First-principles data

* C at the Σ13 (510)[001] symmetric tilt grain boundary in bcc W, most stable interstitial site, one solute atom per 0.77 nm²: r2SCAN meta-GGA (remark: this method missed its lab check) ΔE_seg from a bulk W interstitial site (negative = attractive) -3.12 eV